Simulation summary

ordered PbW0.5Mo0.5O4 (No. 82) by r2SCAN+rVV10 => mean atomic volume 14.7 Å³ per atom
2-MnP4 (No. 2) by derived from HSE06, and from the study of doping limits (r2SCAN, against HSE06's band edges) => separation of the n-type and p-type Fermi-level pinning energies 2.90 eV